A C atom (bonded to 3 H and F) of intact adsorbed CH3F on amorphous HfO2 with a surface OH density of 6.7 nm⁻² (adsorption density 0.84 nm⁻²) was studied in r2SCAN+rVV10 (remark: one small patch, and a learned potential made the glass), where its length of the C–H bond equals 1.09 Å, its length of the C–F bond equals 1.42 Å and its z coordinate relative to the highest non-hydrogen atom of the slab without adsorbate equals -1.1 Å.
A C atom (in C12H28HfO4; bonded to H, O and 2 C; C-O 1.41 Å, C-C 1.52 Å; one of 3 alike) of reacted Hf(OiPr)4 (split into C9H21HfO3 (on O) and C3H7O (on Si)) on amorphous SiO2 with 4.1 OH per nm² (coverage 0.34 per nm²) was studied in r2SCAN+rVV10 (remark: one small patch, and a learned potential made the glass; the surface is metastable, as it has a lower form; other products may be lower), where its length of the C–H bond equals 1.10 Å and its z coordinate relative to the highest non-hydrogen atom of the slab without adsorbate equals 3.4 Å.